| Crystal | Case | Functional | Remark | Electron affinity (from the bulk band edge, mean of both faces) [eV] |
|---|---|---|---|---|
| free-standing (100) slab of nonpolar orthorhombic (Pbcn) Hf<sub>0.5</sub>Zr<sub>0.5</sub>O<sub>2</sub> with 6 cation layers | Miller indices referred to a 4.9 × 5.7 × 5.2 Å cell, alternating Hf and Zr planes, 1 O replaced by NH per 30 Å² cell on each surface | r2SCAN+rVV10 | not checked against measurements; it may have no barrier to the lower form; sensitive to the arrangement of H; only metastable; the k-mesh can miss a band edge | 1.61 |